Computed values

Within ωB97M-V/SMD//B3LYP-D4, the first transition state in the aqueous oxidation of the Ge-Sn bond of Ge(OH)3-SnH3 (a cluster model of GeSn) by peracetic acid (3 further explicit waters, etchant at 1 mol/L, multistep oxidation; at this point: Ge-O forms) (remark: a structure keeps a stray imaginary mode) is found to have a Ge-Sn Wiberg bond order (bond to the leaving group) of 0.85, an intrinsic atomic orbital charge on the central Ge of 1.24 e, an intrinsic atomic orbital charge on the leaving Sn of 0.61 e and a Ge-O Wiberg bond order (forming bond) of 0.05.